First-principles data

Ge2BiSb3Se8 in C222 by PBE -> crystallographic density Dx 5.926 g/cm³, ⟨dNN⟩ 2.853 Å, unit-cell edge length a 8.159 Å, lattice constant b 11.38 Å, cell parameter along the c axis 8.159 Å, average distance from the Se site to its first coordination shell 2.878 Å
Fe2IrPd in P4/mmm by PBE (remark: not the ground state) -> crystallographic density Dx 12.59 g/cm³, ⟨dNN⟩ 2.650 Å, unit-cell edge length a 2.699 Å, cell parameter along the c axis 7.434 Å, mean distance between the iridium site and the 12 closest atoms 2.657 Å
SnSiO4 in P21 by PBE -> crystallographic density Dx 3.513 g/cm³, ⟨dNN⟩ 1.745 Å, unit-cell edge length a 5.296 Å, lattice constant b 4.862 Å, cell parameter along the c axis 7.741 Å, β (conventional cell) 90.04 °
AgTaO3 in Pm-3m by PBEsol -> crystallographic density Dx 9.041 g/cm³, ⟨dNN⟩ 2.141 Å, unit-cell edge length a 3.955 Å, mean distance between the silver site and the 12 closest atoms 2.797 Å [lab value: AgTaO3 (perovskite type): density 9.244 g/cm³ (X-ray cell volume)]